InB3Sb2As2 (Cm) by r²SCAN => E_form 0.3 eV/atom
Zr3MoW2Si3 (Amm2) by optB86b-vdW => E_form -0.6 eV/atom
Mg4SSeTe2 (P3m1) by MACE-MPA-0 (machine-learned potential) => E_form -1.1 eV/atom
Ta3W4Mo (Pmm2) by HSE06 (remark: doubtful: it includes the strain energy of another functional's geometry) => E_form 0.1 eV/atom
CdHgZn2Se4 (R3m) by rev-vdW-DF2 (remark: doubtful: it includes the strain energy of another functional's geometry) => E_form -0.5 eV/atom
AlHfTaO6 (P42nm) by TM (remark: doubtful: it includes the strain energy of another functional's geometry) => E_form -3.2 eV/atom
MgTaF6 (Fm-3m) by GGA-PBEsol => E_form -3.2 eV/atom
Be2MgCdSe4 (I-4) by GGA-PBEsol => E_form -0.8 eV/atom
LaZn2InGe (Imm2) by PET-MAD-S 1.6 (machine-learned potential) => E_form -0.5 eV/atom
Rb3KSe2 (P-4m2) by PBEsol+D3 => E_form -1.2 eV/atom
Al4PNSb2 (Amm2) by HSE06 => E_form -0.3 eV/atom
Mg2Cd2SeS3 (Pmm2) by r²SCAN => E_form -1.2 eV/atom
Zn2Mg2SeTe3 (R3m) by r2SCAN+D3(BJ) (remark: doubtful: it includes the strain energy of another functional's geometry) => E_form -0.9 eV/atom
Cd2MnS3 (P63mc) by GGA-PBEsol (remark: not the ground state) => E_form -0.6 eV/atom
TiPtCu2 (P4/mmm) by GGA-PBEsol => E_form -0.3 eV/atom
KAuTe2 (P4/mbm) by r²SCAN => E_form -0.6 eV/atom
NbW3 (Fm-3m) by PET-OMAD-S (machine-learned potential) => E_form 0.0 eV/atom
TiCuIn (P63/mmc) by r²SCAN => E_form -0.1 eV/atom
MgY2Cu (P4/mmm) by HSE06 => E_form -0.2 eV/atom
Ta2Nb4C3 (P3m1) by r2SCAN-L (remark: doubtful: it includes the strain energy of another functional's geometry) => E_form -0.6 eV/atom
Co3GeAl2 (P4/mmm) by SCAN (remark: doubtful: it includes the strain energy of another functional's geometry) => E_form -0.5 eV/atom
Al4PN3 (P-43m) by GGA-PBEsol => E_form -1.0 eV/atom
SrH4O2Cl2 (C2/m) by r²SCAN => E_form -1.6 eV/atom [observed: SrH4O2Cl2 (C2/c): formation enthalpy = -1436 kJ/mol (single crystal)]
PdNi2Al (P4/mmm) by r²SCAN => E_form -0.5 eV/atom